Simulation summary

Compound & Case & Method & Remark & Peak cross-section of the O K-edge absorption (1st of 2 peaks) [Mb] & Peak cross-section of the O K-edge absorption (2nd of 2 peaks) [Mb] \\
\hline
amorphous InGaZnO4 (cooled at 3 K/ps) & O atom (neighbours Ga at 1.95 Å (which has 5 O), Zn at 2.00 Å (5 O), In at 2.15 Å (5 O), In at 2.37 Å (6 O)), defect-free, quenched sample 1, 1 eV broadening, energy scale calibrated to ZnO's measured peak & LAK with a full core hole on r2SCAN geometries & not checked against measurements; a learned potential made the glass & 1.04 & 0.75 \\